DFT results

| Formula | Symmetry | Method | net spin moment [μB/atom] |
|---|---|---|---|
| As1 Cl1 Mn2 | P-6m2 | DFT-PBE | 0.00 |